r2SCAN+U predicts that the Mg₂NiO₄ (1 1 0) surface in Imma (half a plane of Mg termination above MgNiO₄, from the bulk band edges) has an E_vac − E_VBM of 5.57 eV.

HSE06 gives the Zn₄P₆N₁₂S (1 1 0) surface in I-43m (half a plane of P termination above 2 N, from the bulk band edges) an E_vac − E_VBM of 7.85 eV.